Simulation summary

| crystal | system | functional | remark | result |
|---|---|---|---|---|
| interstitial B at the coincidence interface of Al-terminated θ-CuAl2(001) with Ta-terminated WC-type TaN(0001) | one solute atom per 1.08 nm², matched at 3:15 surface cells, rotated by 15°, TaN strained by 0.1% and -3.7% | DFT-r2SCAN | this method missed its lab check; an idealized interface, with no sites tried inside the TaN; the fracture surfaces are metastable; may depend strongly on the coverage; the host has moments that may be an artifact; the conductor would break within itself first | Rice-Wang change in work of separation per solute atom, solute on the CuAl2 fracture surface (negative if embrittling) -0.54 eV; change in work of separation per unit area, solute on the CuAl2 fracture surface -0.08 J/m^2 |
| Al-site Zn at the [1-10] symmetric tilt Σ3 (111) grain boundary in CsCl-type IrAl | solute concentration at the boundary of 1 atom/0.62 nm² | DFT-r2SCAN | not checked against measurements; the fracture surfaces are metastable | change in ideal work of separation per segregant atom, Rice-Wang thermodynamic model, segregant at its most favourable site on either fracture surface (negative if embrittling) 0.07 eV; solute-induced change in work of separation, with the solute at its most stable site on either fracture surface 0.02 J/m^2; E_seg^FS (substitutional in bulk IrAl → lowest-energy site on either fracture surface, negative = bound) 0.32 eV |
| Cu at the coincidence interface of Rh(111) with β-Si3N4(0001) | one solute atom per 1.56 nm², matched at 25:3 surface cells, rotated by 30°, Si3N4 strained by 2% and 2% | DFT-PBEsol | the same calculation in r2SCAN missed its lab check; an idealized interface, with no sites tried inside the Si3N4; the fracture surfaces are metastable; includes a transfer of charge that parted faces wouldn't have | Rice-Wang change in work of separation per solute atom, solute on the Si3N4 fracture surface (negative if embrittling) 0.72 eV |
| Cu replacing Si at the coincidence heterointerface of the tetragonal polymorph of WSi2, (110) face, and the N-terminated (111) face of TiN | solute coverage 1 atom per 0.71 nm², 4:9 coincidence cell, 0.2° rotation, TiN strained 1.2% and 0.4% | RPBE | the same calculation in r2SCAN missed its lab check; an idealized interface, with no sites tried inside the TiN; the fracture surfaces are metastable | Rice-Wang change in work of separation per solute atom, solute on the WSi2 fracture surface (negative if embrittling) -0.10 eV |
| Ag at the Σ7 (321)[-111] symmetric tilt grain boundary in fcc Ir | one solute atom per 0.83 nm² | DFT-PBEsol | only its sign in r2SCAN was checked against measurements | change in ideal work of separation per segregant atom, Rice-Wang thermodynamic model, segregant at its most favourable site on either fracture surface (negative if embrittling) -1.92 eV |
| Rh at the Σ9 (114)[1-10] symmetric tilt grain boundary in bcc Mo | one solute atom per 0.84 nm² | DFT-PBEsol | only its sign in r2SCAN was checked against measurements | change in ideal work of separation per segregant atom, Rice-Wang thermodynamic model, segregant at its most favourable site on either fracture surface (negative if embrittling) -0.12 eV |
| Sb at the coincidence interface of Cu(111) with Ti-terminated TiN(111) | one solute atom per 0.66 nm², matched at 4:3 surface cells, rotated by 30°, TiN strained by -2.4% and -2.4% | RPBE | the same calculation in r2SCAN missed its lab check; an idealized interface, with no sites tried inside the TiN; the conductor would break within itself first | effect of solute on work of separation, per solute atom, Rice-Wang (positive = cohesion-enhancing, negative = embrittling), Cu-side fracture surface carrying the solute -0.97 eV |
| interstitial O at the coincidence interface of Al-terminated θ-CuAl2(001) with O-terminated α-quartz SiO2(0001) | solute coverage 1 atom per 1.08 nm², 3:5 coincidence cell, 15° rotation, SiO2 strained 3.5% and -0.4% | RPBE | the same calculation in r2SCAN missed its lab check; an idealized interface, with no sites tried inside the SiO2; the partner has distorted; the conductor would break within itself first; the fracture surfaces are metastable; the bare oxygen-rich face may have a lower form | Rice-Wang change in work of separation per solute atom, solute on the CuAl2 fracture surface (negative if embrittling) 0.18 eV |
| W_Sc substitution at the CSL Σ3 (112)[1-10] symmetric tilt boundary in Al3Sc with the L1_2 structure | solute concentration at the boundary of 1 atom/1.64 nm² | DFT-PBEsol | not checked against measurements; the cut leaves faces that lie above the crystal's plain ones | change in ideal work of separation per segregant atom, Rice-Wang thermodynamic model, segregant at its most favourable site on either fracture surface (negative if embrittling) -0.29 eV |
| Mg substituting for Ti at the (131) twin boundary in C54 TiSi2 | one solute atom per 0.73 nm², with a the shortest axis and c the longest | RPBE | not checked against measurements; may depend strongly on the coverage | change in ideal work of separation per segregant atom, Rice-Wang thermodynamic model, segregant at its most favourable site on either fracture surface (negative if embrittling) -1.63 eV |
| Zr at the Mo/TaN coincidence phase boundary, (110) plane of Mo against the Ta-terminated (0001) plane of WC-type TaN | solute coverage 1 atom per 1.05 nm², 15:14 coincidence cell, 0.4° rotation, TaN strained 1.4% and -0.7% | DFT-r2SCAN | this method missed its lab check; an idealized interface, with no sites tried inside the TaN; the host has moments that may be an artifact | effect of solute on work of separation, per solute atom, Rice-Wang (positive = cohesion-enhancing, negative = embrittling), Mo-side fracture surface carrying the solute -1.13 eV; change in work of separation per area for cleavage that leaves the solute on molybdenum -0.17 J/m^2 |
| P at the Σ13 (431)[-111] STGB in fcc Cu | solute concentration at the boundary of 1 atom/0.98 nm² | DFT-PBEsol | only its sign in r2SCAN was checked against measurements | change in ideal work of separation per segregant atom, Rice-Wang thermodynamic model, segregant at its most favourable site on either fracture surface (negative if embrittling) -0.59 eV |
| O at the Σ5 (310)[001] symmetric tilt grain boundary in bcc W | one solute atom per 0.79 nm² | DFT-PBEsol | only its sign in r2SCAN was checked against measurements | change in ideal work of separation per segregant atom, Rice-Wang thermodynamic model, segregant at its most favourable site on either fracture surface (negative if embrittling) -2.63 eV |
| Sb substituting for Si at the coincidence interface of C54 TiSi2(001) with bcc Ta(110) | solute areal density 1/(1.18 nm²), lattice-matched with 6:15 surface cells at a relative rotation of 10.7°, Ta lattice strained 1.6% and 0.2%, lattice parameters ordered a < b < c | DFT-PBEsol | the same calculation in r2SCAN missed its lab check; an idealized interface, with no sites tried inside the Ta; the conductor would break within itself first | effect of solute on work of separation, per solute atom, Rice-Wang (positive = cohesion-enhancing, negative = embrittling), Ta-side fracture surface carrying the solute -0.64 eV |
| W_Sc at the CSL interface between Al3Sc(111) and bilayer graphene | 1 solute atom/0.87 nm², supercell matching 3:16 surface cells, rotation θ = 30°, ε(graphene) = 1.8%, 1.8% | r2SCAN+rVV10 | the same calculation in r2SCAN missed its lab check; an idealized interface, with no sites tried inside the graphene | Rice-Wang change in work of separation per solute atom, solute on the Al3Sc fracture surface (negative if embrittling) 0.02 eV; change in work of separation per unit area, solute on the Al3Sc fracture surface 0.00 J/m^2 |
| Au(O) Σ11 (113)/[1-10] symmetric tilt grain boundary, fcc Au host with O at the boundary | solute concentration at the boundary of 1 atom/0.71 nm² | DFT-PBEsol | only its sign in r2SCAN was checked against measurements | change in ideal work of separation per segregant atom, Rice-Wang thermodynamic model, segregant at its most favourable site on either fracture surface (negative if embrittling) -1.20 eV |
| Ti substituting for Ru at the coincidence interface of RuAl(110) with Si-terminated 3C-SiC(111) | solute coverage 1 atom per 1.64 nm², 13:20 coincidence cell, 16.1° rotation, SiC strained 0.8% and -1.3% | DFT-r2SCAN | this method missed its lab check; an idealized interface, with no sites tried inside the SiC; the host has moments that may be an artifact | Rice-Wang change in work of separation per solute atom, solute on the RuAl fracture surface (negative if embrittling) -0.51 eV; change in work of separation per unit area, solute on the RuAl fracture surface -0.05 J/m^2 |
| Zn at the Mo(110)/TiN(111) coincidence interface with N-terminated TiN | solute coverage 1 atom per 0.98 nm², 14:13 coincidence cell, 0.8° rotation, TiN strained 0.2% and -2.7% | DFT-r2SCAN | this method missed its lab check; an idealized interface, with no sites tried inside the TiN; the fracture surfaces are metastable | Rice-Wang change in work of separation per solute atom, solute on the TiN fracture surface (negative if embrittling) -1.10 eV; change in work of separation per unit area, solute on the TiN fracture surface -0.18 J/m^2 |
| interstitial N at the coincidence interface of Si-terminated NiSi2(111) with O-terminated α-quartz SiO2(0001) | solute coverage 1 atom per 0.88 nm², 7:4 coincidence cell, 19.1° rotation, SiO2 strained 2.4% and 2.4% | RPBE | the same calculation in r2SCAN missed its lab check; an idealized interface, with no sites tried inside the SiO2; the partner has distorted; may depend strongly on the coverage; the conductor would break within itself first; the bare oxygen-rich face may have a lower form | Rice-Wang change in work of separation per solute atom, solute on the NiSi2 fracture surface (negative if embrittling) 0.20 eV |
| Y at the (10-11)[1-210] symmetric tilt grain boundary in hcp Ru | one solute atom per 0.66 nm² | DFT-PBEsol | only its sign in r2SCAN was checked against measurements | Rice-Wang change in work of separation per solute atom, solute left in its as-cleaved position (negative if embrittling) -2.44 eV |
| Mo at the coincidence interface of Ir(111) with Al-terminated α-Al2O3(0001) | one solute atom per 0.77 nm², matched at 3:1 surface cells, rotated by 30°, Al2O3 strained by -1.1% and -1.1% | RPBE | the same calculation in r2SCAN missed its lab check; an idealized interface, with no sites tried inside the Al2O3; the cell's two interfaces act on each other across the thin layer | effect of solute on work of separation, per solute atom, Rice-Wang (positive = cohesion-enhancing, negative = embrittling), Ir-side fracture surface carrying the solute 0.04 eV |
| W at the coincidence interface of Cu(111) with C-terminated 3C-SiC(-1-1-1) | one solute atom per 0.72 nm², matched at 13:9 surface cells, rotated by 13.9°, SiC strained by -1.4% and -1.4% | DFT-PBEsol | the same calculation in r2SCAN missed its lab check; an idealized interface, with no sites tried inside the SiC | effect of solute on work of separation, per solute atom, Rice-Wang (positive = cohesion-enhancing, negative = embrittling), Cu-side fracture surface carrying the solute 0.85 eV |
| substitutional C on a Si site at the C54 TiSi2(001)/Ti-terminated TiN(111) coincidence interface | 1 solute atom/1.38 nm², supercell matching 7:19 surface cells, rotation θ = 4.2°, ε(TiN) = -3.1%, -3.6%, with a < b < c | RPBE | the same calculation in r2SCAN missed its lab check; an idealized interface, with no sites tried inside the TiN; the host has moments that may be an artifact; the interface was relaxed in a higher electronic state; the fracture surfaces are metastable; the conductor would break within itself first | Rice-Wang change in work of separation per solute atom, solute on the TiN fracture surface (negative if embrittling) -0.41 eV |
| MnP-type NiSi with Mn substituted on Si sites at the (111) twin boundary | solute concentration at the boundary of 1 atom/1.14 nm² | DFT-PBEsol | not checked against measurements; the cut leaves faces that lie above the crystal's plain ones | Rice-Wang change in work of separation per solute atom, solute left in its as-cleaved position (negative if embrittling) -0.25 eV |
| Al(Ti) Σ11 (332)/[1-10] symmetric tilt grain boundary, fcc Al host with Ti at the boundary | solute concentration at the boundary of 1 atom/1.12 nm² | DFT-PBEsol | only its sign in r2SCAN was checked against measurements; may depend on the cell's size | Rice-Wang change in work of separation per solute atom, solute left in its as-cleaved position (negative if embrittling) 0.58 eV |
| Cr impurity at the Mo(110)/bcc-Ta(110) coincidence-site-lattice interface | Γ = 1/0.63 atoms/nm², 9:8 interface supercell, twisted by 19.5°, Ta lattice strained 1.1% and 1.1% | DFT-PBEsol | the same calculation in r2SCAN missed its lab check; an idealized interface, with no sites tried inside the Ta; an atom of the conductor has entered the other material | effect of solute on work of separation, per solute atom, Rice-Wang (positive = cohesion-enhancing, negative = embrittling), Mo-side fracture surface carrying the solute 0.14 eV |
| Ti substituting for Ni at the coincidence interface of NiAl(110) with N-terminated wurtzite AlN(000-1) | one solute atom per 0.93 nm², matched at 8:11 surface cells, rotated by 12.4°, AlN strained by 3.7% and -2.7% | RPBE | the same calculation in r2SCAN missed its lab check; an idealized interface, with no sites tried inside the AlN; the conductor would break within itself first | Rice-Wang change in work of separation per solute atom, solute on the NiAl fracture surface (negative if embrittling) -0.46 eV |
| N at the CSL interface of Mo(110) with two graphene layers | 1 solute atom/1.12 nm², supercell matching 16:22 surface cells, rotation θ = 6.2°, ε(graphene) = -0.1%, -2.6% | RPBE+D4 | the same calculation in r2SCAN missed its lab check; an idealized interface, with no sites tried inside the graphene; its dispersion energy is unsure; its electronic state is unsure | change in ideal cleavage energy per impurity atom with the impurity staying on graphene (Rice–Wang, negative if weakening) 5.10 eV |
| Ta at the Rh(111)/α-quartz SiO2(0001) coincidence interface with O-terminated SiO2 | solute coverage 1 atom per 0.81 nm², 13:4 coincidence cell, 13.9° rotation, SiO2 strained -1.5% and -1.5% | RPBE | the same calculation in r2SCAN missed its lab check; an idealized interface, with no sites tried inside the SiO2; may depend strongly on the coverage; the fracture surfaces are metastable; the bare oxygen-rich face may have a lower form | effect of solute on work of separation, per solute atom, Rice-Wang (positive = cohesion-enhancing, negative = embrittling), Rh-side fracture surface carrying the solute 2.36 eV |
| Ru at the Ir/TaN coincidence phase boundary, (111) plane of Ir against the N-terminated (0001) plane of WC-type TaN | solute coverage 1 atom per 1.02 nm², 16:13 coincidence cell, 13.9° rotation, TaN strained 2.7% and 2.7% | RPBE | the same calculation in r2SCAN missed its lab check; an idealized interface, with no sites tried inside the TaN; the fracture surfaces are metastable | effect of solute on work of separation, per solute atom, Rice-Wang (positive = cohesion-enhancing, negative = embrittling), Ir-side fracture surface carrying the solute -0.01 eV |
| P substituting for Al at the RuAl(110)/N-terminated TiN(111) coincidence interface | solute coverage 1 atom per 1.64 nm², 13:21 coincidence cell, 11.3° rotation, TiN strained 1.7% and -1.2% | DFT-PBEsol | the same calculation in r2SCAN missed its lab check; an idealized interface, with no sites tried inside the TiN | Rice-Wang change in work of separation per solute atom, solute on the RuAl fracture surface (negative if embrittling) -0.55 eV |
| Cl-for-Si substitutional defect at the coincidence heterointerface between C54 TiSi2(001) and N-terminated wurtzite AlN(000-1) | 1 solute atom/0.79 nm², supercell matching 4:9 surface cells, rotation θ = 0.1°, ε(AlN) = 2.5%, 1.9%, with a < b < c | DFT-PBEsol | the same calculation in r2SCAN missed its lab check; an idealized interface, with no sites tried inside the AlN; may depend strongly on the coverage; the conductor would break within itself first; the fracture surfaces are metastable | Rice-Wang change in work of separation per solute atom, solute on the TiSi2 fracture surface (negative if embrittling) -2.83 eV |